First-principles data

When subsurface S_i beneath Ni/Si-terminated NiSi(010) (in the b < a < c setting, S surface density 1.7 atoms/nm², most stable site at depth d, 2.15 Å ≤ d ≤ 4.3 Å) is calculated with r²SCAN+rVV10 on rescaled rev-vdW-DF2 geometries (remark: the same calculation in rev-vdW-DF2 missed its lab check on pure metals; metastable, as a structure with a displaced host atom lies over 1 eV lower), the S incorporation energy referenced to gaseous H₂S minus H₂ (negative means exothermic) is 3.52 eV and the energy relative to adsorbed S is 5.54 eV.

When an O atom (bonded to 2 Ga and 1 Zn; 3.33 Å from the defect) at an O vacancy holding one H (charge -1; as H on metal; the missing O was bonded to 2 Ga and 1 Zn; nearest metals Ga at 1.4 Å, Zn at 1.8 Å, Ga at 2.2 Å, Ga at 3.1 Å and Ga at 3.2 Å) in amorphous Ga-Zn oxide (Ga:Zn = 2:1) is calculated with r2SCAN (remark: such values missed their lab check; a learned potential made the glass; metals trap two of the electrons), the C_Q(¹⁷O) is 5.44 MHz and the electric field gradient asymmetry parameter is 0.63.

We ran HSE06 on near-interface trivalent germanium (two Ge back bonds, one O back bond), GeO₂ on Ge(001) (0.9 Å into the Ge from interface 1, total charge 0, reaction: Ge-F + H2O → Ge-OH + HF) (remark: one path at one site in one model; more than one step, with one saddle converged; not checked against measurements) and found that its energy of the transition state with respect to a lone neutral passivated site and a free H₂O molecule is 0.89 eV.

We ran PBEsol ΔSCF on r²SCAN+rVV10 geometries on a surface Ge atom (bonded to 3 Ge, and to O of the adsorbate; 0.6 Å below the adsorbate-free surface's top heavy atom) beside intact adsorbed SiMe3(OMe) on clean Ge(100)-p(2×2) with buckled dimers (adsorbed at an areal density of 0.78/nm²) (remark: its lab check passed, but had no case like this; a 3p hole stands in for the 3d one) and found that its binding energy Eb of the germanium 3d5/2 level with respect to the vacuum level of the surface without adsorbates (calibrated to one measured line) is 34.28 eV and its Ge 3d5/2 binding energy shift relative to the substrate peak is 0.46 eV.

We ran PBEsol on HSE06 geometries on a Sc–vacancy defect pair (Sc_{Al}–V_{Al}) in wurtzite aluminum nitride (charge 0, spin 3/2, about Cs symmetry, nucleus: Al with 4 N at 1.87 to 1.89 Å, 1.87 Å from the atom with the most spin, mean of 2 alike, the higher in isotropic coupling's size of 2 such) and found that its Voronoi spin population of the atom is 0.001 electrons.

When an O atom (neighbours Zn at 1.96 Å (which has 4 O), In at 2.08 Å (5 O), In at 2.15 Å (6 O), Zn at 2.26 Å (4 O)) in amorphous In-Zn-O with In:Zn = 1:3 (defect-free, melt-quenched sample 5, broadened by 1 eV, energy scale aligned to the experimental peak of ZnO) is calculated with r²SCAN with a full core hole (remark: such values missed their lab check; a learned potential made the glass), the O K-edge absorption onset at a cross section of 0.25 Mb is 531.52 eV, the center of mass of the O K-edge XAS spectrum between 528 and 548 eV is 538.08 eV, the E_peak (O K-edge XAS, peak 1 of 3) is 534.0 eV, the O K-edge photoabsorption peak location (no. 2 of 3) is 537.6 eV and the O K-edge absorption peak energy (3rd of 3 peaks) is 541.2 eV.

When Ga on Zr's site next to Ga on Zr's site in monoclinic ZrO2 (space group P21/c) (charge -1, spin 1/2, about C1 symmetry, nucleus: Ga with 6 O at 1.93 to 2.07 Å, part of the defect, 1.98 Å from the atom with the most spin) is calculated with HSE06 (remark: this charge is never the stable one; the isotropic part lacks core polarization), the gallium-69 contact hyperfine constant is -72.4 MHz and the Ga-69 dipolar hyperfine constant A_dip (A∥ = A_iso + 2A_dip) is -0.74 MHz.

We ran r²SCAN+rVV10 on a single Mo adatom on bare hexagonal La2O3(0001) (unreacted with the surface) (remark: this method missed its lab check) and found that its energy released on adsorbing a free atom from vacuum (positive if exothermic) is 0.81 eV.